DFT results

According to optPBE-vdW, Cd3In2GaSb3S3 in Cm has an energy relative to the composition-weighted average of CdGaSbS and CdInSbS in their R3m forms of -0.632 meV per atom.